Computed values

DFT (r2SCAN) run on Zn₀.₈₆₇Sn₀.₁₃₃O (space group No. 186), random solid solution (remark: The cell didn't keep the structure that is given, since its atoms moved up to 1.2 Å from their sites, so its values are those of a distorted form) finished: ⟨Zn–O⟩ bond length = 2.00 Å, ⟨Sn–O⟩ bond length = 2.32 Å